r²SCAN on r²SCAN+rVV10 geometries run on p(2×2)-O/Ir(111) (0.25 ML, fcc hollow), surface Ir atom (bonded to O and 9 Ir, and to C of the adsorbate; 1.0 Å below the adsorbate-free surface's top heavy atom) beside the adsorbed product of the step Pt(MeCp)Me3 → C9H15Pt* + H* (Pt(MeCp)Me3 dissociates at a C-H bond of the ring's methyl), at a coverage of 0.98/nm² (remark: the product may have lower forms) finished: ground-state Bader charge of Ir = 0.33 e, Bader charge of Ir with the core hole (hole charge included) = 0.15 e